Simulation summary

Crystal; Case; Theory; Remark; Result
decomposition of surface-bound CHCHCCH(O)CH2CH2CCH to surface-bound CHCHCCH(O)CH2CH2CC and hydrogen adatom on Rh(100); -; RPBE//rev-vdW-DF2; -; reaction barrier measured from the adsorbed reactant 0.72 eV
surface reaction CHNH2* → CNH2* + H* over η2-CuAl(001) (Al/Cu termination, b < c < a setting); -; optB88-vdW//rev-vdW-DF2; the same calculation in rev-vdW-DF2 missed its lab check; reaction barrier measured from the adsorbed reactant 1.52 eV
reaction CH3CH2OH* → CH2CH2OH* + H* on Ir(111) precovered with 1.9 hfac per nm²; 1.61 nm² cell, hfac: hexafluoroacetylacetonate; r2SCAN+rVV10//rev-vdW-DF2; the same calculation in rev-vdW-DF2 missed its lab check on clean surfaces' barriers; "reaction barrier measured from the adsorbed reactant 0.63 eV; ETS − E(separately adsorbed products) 0.79 eV"
elementary step CH3CH(CH3)OH* → CH3C(CH3)OH* + H* on CH2CHCHCH2-covered Mo(110) with 1.8 preadsorbed CH2CHCHCH2 per nm²; 1.12 nm² cell; RPBE//rev-vdW-DF2; "the layer has a lower arrangement that the search missed; the reactant is unbound in this method, so this means little"; reaction barrier measured from the adsorbed reactant 1.15 eV
SiH4* → SiH3* + H* on Ru(0001) precovered with 6.9 Cl/nm²; 1.02 nm² cell; RPBE//rev-vdW-DF2; it may split as it lands; reaction barrier measured from the adsorbed reactant 0.31 eV
surface reaction SiBr(CH3)2_ads → SiBrCH3_ads + CH3_ads over W(110); -; optB88-vdW//rev-vdW-DF2; the same calculation in rev-vdW-DF2 missed its lab check; reaction barrier measured from the adsorbed reactant 0.47 eV
decomposition of SiH2Cl2* into SiH2Cl* and Cl* over Si-terminated C54 TiSi2(111) with CH3CH(CH3)O preadsorbed at 4.4 × 10¹⁴ cm⁻²; 1.36 nm² cell; r2SCAN+rVV10//rev-vdW-DF2; "the same calculation in rev-vdW-DF2 missed its lab check on clean surfaces' barriers; the surface itself rearranges; the layer rearranges into a lower form than its reference; an adsorbed state may be short-lived; the layer has a lower arrangement that the search missed; counts from the reactant's rearranged layer; the top may be too high, as its layer is in a higher form than the reactant's; the search may have missed a lower arrangement of the layer; getting through the layer probably has a higher barrier"; reaction barrier measured from the adsorbed reactant 1.28 eV
reaction HCl* → Cl* + H* on Ni-terminated δ-Ni2Si(100) (axes b < a < c) precovered with 3.8 SiCl per nm²; 1.05 nm² cell; optB88-vdW//rev-vdW-DF2; the same calculation in rev-vdW-DF2 missed its lab check on clean surfaces' barriers; "reaction barrier measured from the adsorbed reactant 0.13 eV; ETS − E(separately adsorbed products) 0.77 eV"